Simulation summary

formula, symmetry, system, functional, remark, ¹³⁹La isotropic hyperfine coupling constant [MHz], ¹³⁹La dipolar hyperfine term A_dip (A∥ = A_iso + 2A_dip) [MHz]
hexagonal La2O3, #164, "complex formed by N at the O position and an O vacancy defect, charge 0, spin 1/2, on the O site with 6 La at a mean 2.73 Å and the O site with 4 La at a mean 2.39 Å, about Cs symmetry, nucleus: La with 6 O at 2.36 to 2.85 Å and 1 N at 2.41 Å, 5.49 Å from the atom with the most spin", HSE06 hybrid DFT, the isotropic part lacks core polarization, 13.4, 0.15